DFT results

crystal  symmetry  system  theory  remark  result
zinc-blende InP  F-43m  F interstitial, charge -1  HSE06 (partly with r2SCAN force constants) + T-matrix  not checked against measurements; the defect's scattering is probably a little low; a weak resonance can come from the cell's size  resonant phonon-scattering frequency 3.1 THz
methylated silica glass (SiCOH) with equal numbers of methyl groups and Si atoms (simulation cell Si<sub>22</sub>C<sub>22</sub>O<sub>33</sub>H<sub>66</sub>)  -  one HF molecule, at one cell's bottleneck, centred 0.51 Å from the nearest atom of the undisturbed glass, closest contact H to O 1.57 Å  transition-state theory on r2SCAN+rVV10  not checked against measurements; the glass is a bond-switching model; may hold only below about 10^3 Pa; a lower path may be missing; uncertain by an order of magnitude or more; a real film may be far more permeable  log10 of the permeability in mol/(m s Pa) (that cell's, dilute gas, 25 °C) -12.6
polar Pca2₁ phase of ZrO<sub>2</sub> with 3.12 cat.% In and 3.12 cat.% Nb  -  stress-free, one quasi-random Zr30InNbO64 cell, uniform polarization reversal through the tetragonal structure  r2SCAN+rVV10  -  mean travel of the anions relative to the cations 0.573 Å; effective charge of an anion over its travel -1.97 e
two H sitting in one O vacancy of amorphous In-Ga-Zn oxide having In:Ga:Zn = 4:2:3  -  6 sampled sites that can trap electrons, Fermi level at the conduction band minimum  HISS  a learned potential made the glass; not checked against measurements  share of sites whose stable charge is +2 100 %
gas-phase reaction Al(OiPr)3 + H2S → Al(OiPr)2(SH) + iPrOH  -  -  ωB97M(2)//PBE0-D3(BJ)  not checked against measurements; the saddle lies below the separated products; the reactants first form a complex; the barrier from the reactants' complex may be much higher  activation enthalpy at 298 K (one step, from separated reactants) -19.1 kJ/mol
self-trapped holes (a peroxide at charge +2) in amorphous In-Ga oxide (In:Ga = 3:1)  -  on atoms within a few Å of an O site at the top of the valence band, originally bonded to Ga at 1.82 Å, In at 2.06 Å, In at 2.10 Å, Fermi level at the conduction band minimum, against the perfect film  HISS  a learned potential made the glass; not checked against measurements, and a related check on crystals missed; a single hole may be bound too weakly; one site in one model; includes a lasting rearrangement of the glass  formation energy (charge +1) 2.00 eV
CCNH<sub>2</sub>* → CCNH* + H* on Ni/Si-terminated NiSi(111)  -  -  harmonic transition-state theory on r2SCAN+rVV10//rev-vdW-DF2  the same calculation in rev-vdW-DF2 missed its lab check on barriers  log10 of the forward rate constant in s⁻¹ (200 °C) 3.2; log10 of the forward rate constant in s⁻¹ (300 °C) 4.9; log10 of the forward rate constant in s⁻¹ (400 °C) 6.1; log10 of the backward rate constant in s⁻¹ (300 °C, per site at unit coverages) -1.4
dissociative attachment of a free electron to FeF(CO) (gas phase, products Fe(CO)⁻ and F)  -  -  PBE0-D3(BJ)//ωB97X-D3(BJ)  not checked against measurements  thermochemical threshold energy at 0 K 4.74 eV
a-InZnO (In:Zn = 1:3)  -  Zn atom (neighbours O at 1.97, 2.02 and 2.07 Å; H at 1.66 Å; nearest metal Zn at 2.60 Å; 1.66 Å from the defect) at interstitial H (charge -1; as H on metal; nearest metals Zn at 1.7 Å, Zn at 1.7 Å, Zn at 2.9 Å, In at 2.9 Å and Zn at 3.1 Å)  DFT (r2SCAN)  not checked against measurements; a learned potential made the glass; usually not the lowest form at this charge; without the cell's charged background, about 0.2 eV higher per unit of positive charge; with the core hole its sign may differ  initial-state Zn 1s binding-energy shift (relative to its element's mean in the defect-free film) 0.60 eV; initial-state Zn 1s binding-energy shift (relative to the same atom without the defect) 0.38 eV
the gas-phase ligand exchange Cu(hfac)(vtms) + AlH3 → CuH(vtms) + AlH2(hfac)  -  hfac: hexafluoroacetylacetonate, vtms: vinyltrimethylsilane, SiC5H12  transition-state theory with Eckart tunneling on ωB97M-V//ωB97X-D3(BJ)  not checked against measurements; in ωB97M-V at 300 °C it's limited by collisions, so only an upper bound; overstated, as the saddle lies below the reactants  log10 of the reaction probability per collision (100 °C, high-pressure limit) 0.0; log10 of the reaction probability per collision (200 °C, high-pressure limit) 0.0; log10 of the reaction probability per collision (300 °C, high-pressure limit) 0.0; log10 of the reaction probability per collision (400 °C, high-pressure limit) 0.0
hydroxylated m-HfO<sub>2</sub>(-111) with terminal and bridging OH coverages of 2.3 and 2.3 nm⁻²  -  surface O atom (bonded to Hf, and to Hf of the adsorbate; level with the adsorbate-free surface's top heavy atom) beside the adsorbed product of the step O-H* + O-HfI3* → (O)2HfI2* + HI (earlier: HfI4 binds at O-H and loses I as HI), coverage 0.76 per nm²  r2SCAN on r2SCAN+rVV10 geometries  the product may have lower forms  Bader charge of O (ground state) -1.19 e; Bader charge of O (with the core hole, counting its charge) -0.72 e
one Zr atom on a perfect, vacancy-free 1T-HfS<sub>2</sub> ML sheet (freestanding)  -  at its deepest site  r2SCAN+rVV10  -  distance from the sheet's mid-plane 2.50 Å; Bader charge of Zr 1.46 e; Hirshfeld moment of Zr 0.61 μB; net spin moment 2 μB; shortest Zr-S distance 2.42 Å; shortest Zr-Hf distance 3.22 Å